First-principles data

| Formula | Space group | Case | Method | Result |
|---|---|---|---|---|
| tetragonal germanium oxide | - | tellurium-for-germanium substitution (Te_Ge), 6.25% Te | HSE06 | a-axis length 4.448 Å; length of lattice vector c 2.902 Å; average distance from the dopant site to its 6 nearest neighbors 2.087 Å; relative change in mean atomic volume 3.228 % |
| rhombohedral Al2PtSr | R-3m | - | r2SCAN | a-axis length 4.324 Å; length of lattice vector c 17.07 Å |
| orthorhombic potassium niobium oxide | - | bismuth-for-niobium substitution (Bi_Nb), 1 in 6 | r2SCAN | a-axis length 4.068 Å; unit-cell parameter b 5.693 Å; length of lattice vector c 5.696 Å; average distance from the dopant site to its 6 nearest neighbors 2.091 Å; relative change in mean atomic volume 1.359 % |
| SrPdNiSb2 | P4/nmm | - | r2SCAN | a-axis length 4.554 Å; length of lattice vector c 10.72 Å |